Computed values

We ran PBEsol on the (11-20) surface of CoAuIn (P3m1) (6.7 Å film) and found that its WF is 4.62 eV.